Calculated properties

At the r2SCAN with HSE06 band edges level, a crystalline TiZrN2 electrode on a-HfO2 (remark: a learned potential made the glass; doubtful) shows a hole Schottky barrier of 4.392 eV. At the r2SCAN with HSE06 band edges level, a Ga electrode on a-ZrO2 (remark: a learned potential made the glass; doubtful) shows a hole Schottky barrier of 3.938 eV. At the r2SCAN with hybrid band edges level, amorphous Zr0.7Al0.3O1.59N0.18 on GaN (remark: a learned potential made the glass) shows a hole barrier height of 0.556 eV. According to r2SCAN with HSE06 band edges, largely disordered Sr3Al on amorphous HfSiO4 with 2 O/nm² between them (remark: a learned potential made the glass; doubtful) has a hole Schottky barrier of 5.099 eV.